wurtz-kesterite Li₂ZnSnSe₄ / B3LYP / formation energy: -0.99 eV per atom
Cd₂Re₂O₇ (Fd3̄m, No. 227) / PBE0 / formation energy: -1.35 eV per atom